{"formula": "polar Pca2₁ HfO2 with cation-site fractions of 6.25% Al and 6.25% Ta", "case": "zero stress, one Hf28Al2Ta2O64 SQS supercell, coherent switching, oxygen moving across the cation planes, Pbcm pathway", "xc": "r2SCAN+rVV10", "remark": "not checked against measurements", "polarisation switching barrier [meV per formula unit]": 157.9, "end-point energy difference of the switching path (final minus initial) at fixed dopant arrangement [meV per formula unit]": 2.6, "Ps = ΔP/2 along the c axis [μC/cm2]": 74.1}
{"formula": "amorphous InGaZnO4 (cooled at 3 K/ps)", "case": "O atom (neighbours In at 2.08 Å (which has 5 O), Zn at 2.10 Å (5 O), In at 2.13 Å (5 O); 2.58 Å from the defect) at an O vacancy (charge +1; the missing O was bonded to 2 In, 1 Ga and 1 Zn; nearest metals Zn at 1.8 Å, In at 2.0 Å, Ga at 2.1 Å, In at 3.1 Å and Ga at 3.6 Å)", "xc": "DFT (r2SCAN)", "remark": "a learned potential made the glass; it may ionize in a larger cell; this form is never the stable one in HSE06", "site-projected s spin magnetisation (PAW sphere) [electrons]": 0.004, "p-orbital spin population in the atom's PAW sphere [electrons]": 0.056}
{"formula": "RhSi (rhodium monosilicide)", "sg": "Pnma, orthorhombic", "case": "C incorporated on the Si sublattice (CSi)", "xc": "DFT (r2SCAN)", "relaxation volume in a 192-site supercell [Å^3]": -4.6, "minimum interatomic distance between the defect atom and Rh [angstrom]": 2.12, "off-center displacement of the C defect atom [angstrom]": 0.44, "Q_Bader(C), defect atom [e]": -0.60}
{"formula": "H_O defect in an MIM stack of orthorhombic Hf0.5Zr0.5O2 between W(001) electrodes", "case": "N = 7.5×10¹³ cm⁻², 1.9 Å from the electrode's outermost plane at interface 1, site with 2 Hf and 1 W bonds", "xc": "hybrid DFT (HSE06)", "remark": "one site in one model", "Bader electron transfer from the defect to the electrode": 0.34, "Bader partial charge of H [e]": -0.66}
{"formula": "(0001)-oriented β-Si3N4 with 6.0 NH2 and 6.0 NH surface species per nm²", "case": "band of the Si-C stretch of CH3 bonded to Si (mixed with the skeletal bend at Si bonded to C and three N; rock of CH3 bonded to Si; the lower in wavenumber of 2 such; one mode per cell) at the reacting site after the step N-H* + SiMe2(NMe2)2 → N-SiMe(NMe2)2* + CH4, in-plane cell area of 1.5 nm²", "xc": "rev-vdW-DF2", "remark": "such values missed their lab check in r2SCAN+rVV10; the product may have lower forms", "wave number (harmonic) [cm⁻¹]": 695}
{"formula": "the aqueous conversion of [TaOCl(OH)3(H2O)]⁻ (distorted octahedral, singlet) to [TaOCl(OH)3]⁻ (square pyramidal, singlet)", "case": "balanced by liquid water", "xc": "LC-ωPBE-D3(BJ)/SMD//B3LYP-D4 with no outer waters", "remark": "not checked against measurements", "standard Gibbs free energy change at 25 °C [kJ/mol]": -0.7}
{"formula": "gaseous MgCp(SH)", "case": "name: (cyclopentadienyl)(sulfanyl)magnesium", "xc": "binary-encounter-Bethe (BEB) theory on Hartree-Fock orbitals with an ωB97M-V threshold", "remark": "not checked against measurements", "⟨σ_ion v⟩ for Maxwellian electrons at kT_e = 2 eV [m³/s]": 8.3e-16, "⟨σ_ion v⟩ for Maxwellian electrons at kT_e = 3 eV [m³/s]": 5.6e-15, "⟨σ_ion v⟩ for Maxwellian electrons at kT_e = 5 eV [m³/s]": 3e-14, "⟨σ_ion v⟩ for Maxwellian electrons at kT_e = 10 eV [m³/s]": 1.4e-13}
{"formula": "diamond (carbon)", "case": "substitutional Cu impurity (CuC), charge -2, spin 1/2, about Cs symmetry, nucleus: C with 4 C at 1.52 to 1.55 Å, 3.88 Å from the atom with the most spin", "xc": "r2SCAN on HSE06 geometries", "remark": "in a test radical the isotropic part was over 25% off the all-electron value", "isotropic ¹³C hyperfine coupling constant [MHz]": 10.2, "dipolar ¹³C hyperfine coupling constant T (A∥ = a_iso + 2T) [MHz]": 1.08}
{"formula": "fcc Cu(111) / Lu-terminated CrB-type LuSi(010) junction", "case": "bottom layer first, 6 lower to 2 upper surface cells, strain at most 3%, close-packed rows parallel", "xc": "DFT (r2SCAN)", "remark": "an idealized interface", "interlayer distance, lower Cu to upper LuSi [angstrom]": 2.17, "minimum Cu-Si interatomic distance, lower Cu to upper LuSi [angstrom]": 2.36, "minimum Cu-Lu interatomic distance, lower Cu to upper LuSi [angstrom]": 2.65}
{"formula": "gas-phase reaction InMe2(OCH2CF3) → InMe2 + OCH2CF3", "xc": "a collision-limit estimate on CCSD(T)//PBE0-D3(BJ)", "remark": "not checked against measurements", "upper-bound log10 k(p→∞) at 200 °C, with k in s⁻¹": -21.1, "upper-bound log10 k(p→∞) at 300 °C, with k in s⁻¹": -14.0, "upper-bound log10 k(p→∞) at 400 °C, with k in s⁻¹": -8.9}
{"formula": "CCHCHCHCHC* → CHCHCHC* + CHC* on Si-terminated Mo3Si(110)", "xc": "optB88-vdW//rev-vdW-DF2", "remark": "the same calculation in rev-vdW-DF2 missed its lab check", "barrier height from the adsorbed reactant to the transition state [eV]": 1.25}
{"formula": "bare Mo(110)", "case": "reaction SiMe2(C2H4CF3)(NMe2) → C7H15F3NSi* + H* (by C-H scission; SiMe2(C2H4CF3)(NMe2) = (dimethylamino)dimethyl(3,3,3-trifluoropropyl)silane), 1.12 nm² cell", "xc": "RPBE//r2SCAN+rVV10", "remark": "not checked against measurements", "energy of the adsorbed products relative to the separated reactants [eV]": 0.07}
{"formula": "diamond cubic elemental silicon", "case": "pair made of an interstitial Na atom and a substitutional Pt impurity (Na_{i}–Pt_{Si}), net magnetization 1 μB (q = +2), 0 μB (q = +1)", "xc": "hybrid DFT (HSE06)", "remark": "the spin is unsure; the pair isn't bound at some charges; one charge would lose its carrier to a band; such values missed their lab check", "lattice relaxation energy in charge state +2, starting from the relaxed structure of charge state +1 [eV]": 0.13, "Huang–Rhys factor for lattice relaxation after the charge-state change +1 → +2, evaluated in charge state +2": 9.9, "effective phonon energy at charge +2, +2/+1 configuration coordinate [meV]": 14, "lattice relaxation energy in charge state +1, starting from the relaxed structure of charge state +2 [eV]": 0.15, "Huang–Rhys factor for lattice relaxation after the charge-state change +2 → +1, evaluated in charge state +1": 8.0, "effective phonon energy at charge +1, +2/+1 configuration coordinate [meV]": 19}
{"formula": "ligand substitution [Ni(H2O)6]²⁺ + C4H4O6²⁻ ⇄ [Ni(C4H4O6)(H2O)5]⁰ + H2O in aqueous medium", "case": "ligand, in any protonation state: L-tartrate", "xc": "ωB97M-V/SMD//B3LYP-D4 with no outer waters", "remark": "this method missed its lab check; the method's mean absolute error on like measurements is 8.1 log units", "log K for binding at 25 °C": 10.2, "ΔrG⦵(25 °C) [kJ/mol]": -58.1}
{"formula": "wurtzite-type ZnO containing 4.17 at.% substitutional selenium on an anion basis", "case": "Zn48O46Se2 supercell, zero stress", "xc": "DFT (LDA)", "remark": "not checked against measurements", "thickness coupling coefficient kt² [%]": 7.1}
{"formula": "amorphous 1:2:1 indium-gallium-zinc oxide", "case": "In atom (bonded to 5 O; 3.73 Å from the defect) at an O vacancy (charge 0; the missing O was bonded to 1 Ga and 3 Zn; nearest metals Zn at 1.5 Å, Zn at 1.6 Å, Zn at 1.6 Å, Ga at 2.7 Å and In at 3.5 Å)", "xc": "DFT (r2SCAN)", "remark": "not checked against measurements; a learned potential made the glass; with the core hole its sign may differ", "ΔEB(In 1s, initial state) with respect to the pristine-film In average [eV]": -0.03, "defect-induced initial-state shift in the In 1s binding energy of the same atom [eV]": 0.17}